Simulation summary

At the DFT-r2SCAN level, Cu5Pt2Mn (Pbam, #55) shows a calculated electronic band gap of 0.00 eV. At the DD-RSH-CAM with spin-orbit coupling level, BiZn16Al15O16N16 (Cm) shows a calculated electronic band gap of 3.71 eV. At the DD-r²SCANH with spin-orbit coupling level, hexagonal antiperovskite Ba3SbN shows a calculated electronic band gap of 1.49 eV. At the DFT-HSE06 level, Dy4Te3S4 (C2/m, #12) (remark: 4f levels left out) shows a calculated electronic band gap of 2.10 eV. At the DFT-r2SCAN level, cesium zirconate (Cs2ZrO3) (Cmcm, #63) shows a calculated electronic band gap of 4.43 eV. At the DFT-HSE06 level, FeKSiO4 (P31c, #159) shows a calculated electronic band gap of 4.68 eV. In experiments on Sn (α), the band gap is 0.0 eV (0 K, direct). According to DFT-r2SCAN, Sn (Fm-3m) has a calculated electronic band gap of 0.00 eV. According to GW (G₀W₀@r²SCAN), PrCsSe2 (R-3m, #166) (start: r²SCAN) (remark: 4f levels left out) has a calculated electronic band gap of 3.37 eV. According to DFT-HSE06, holmium gallium garnet (Ho3Ga5O12) (Ia-3d, #230) (remark: 4f levels left out) has a calculated electronic band gap of 5.31 eV. Experiment gives Cu2ZnGeS4 (I-42m) a band gap of 2.25 eV (stannite, 300 K, direct). According to r²SCANh, stannite copper zinc germanium sulfide (I-42m, #121) has a calculated electronic band gap of 1.53 eV. At the DFT-r2SCAN level, Fe2Co2NiAl (P-3m1) shows a calculated electronic band gap of 0.00 eV. According to DFT-HSE06, InTaO4 (C2/m) has a calculated electronic band gap of 5.18 eV.